First-principles data

HfMoS₃Te in P3m1, +1.6% biaxial strain parallel to (0001)
functional: HSEsol
calculated band gap: 0.00 eV

VNi6Bi in P4/mmm, -3% biaxial strain in the (001) plane, other dimensions held
functional: PBEsol
remark: without LO-TO splitting
top optical phonon: 317 cm⁻¹

MgYRhCu in F-43m
functional: HSE03
density of states within about 0.2 eV of the Fermi level: 0.513 states/eV per atom
mean Fermi velocity: 6.287 10⁵ m/s

AgCu₅ in P4/mmm, ε_[110] = +0.75%, uniaxial
functional: r2SCAN+SOC
volume: 12.5 Å³ per atom

Y₂CuZnAs₂O₂ in P4̄m2
functional: r2SCAN
lowest optical phonon at the zone centre (negative if imaginary): 57.66 cm⁻¹

MoCo₂Al₃ in P4/mmm
functional: LDA
energy of formation: -0.46 eV per atom

cubic AlAs, +1.5% biaxial strain parallel to (001)
functional: DD-RSH-CAM
calculated smallest direct gap: 2.609 eV
observed: unstrained AlAs (F-43m): smallest direct gap 3.13 eV (Γ point)

SrMg2PtIn in I4mm
functional: HSE06
remark: doubtful: it includes the strain energy of another functional's geometry
energy of formation: -0.57 eV per atom

YScIn₂N₄ in P4mm, under biaxial strain of +2% in the (001) plane, other dimensions fixed
functional: PBEsol
calculated band gap: 0.55 eV

LaYSc₂Ge₂O₁₀ in C2
functional: rVV10
remark: doubtful: it includes the strain energy of another functional's geometry
energy of formation: -3.01 eV per atom

Mn₃HgTe₄ in P1, ε_[010] = -3%, uniaxial
functional: HSE12s
calculated band gap: 1.90 eV

BaPtIn₅ in P4/mmm
functional: SG4
volume: 25.3 Å³ per atom

Fr₂K₃Cl₅ in C2/m
functional: HSE06
remark: without LO-TO splitting
top optical phonon: 179 cm⁻¹

TaNb2N3 in P4/mmm
functional: optB86b-vdW
lowest optical phonon at the zone centre (negative if imaginary): 139.8 cm⁻¹

Hg₂STe in R3m
functional: r2SCAN+D3(BJ)
volume: 30.1 Å³ per atom

Zn2Si in R-3m
functional: PBEsol
resistivity times mean free path, ρλ (along c): 16.29 10⁻¹⁶ Ω m²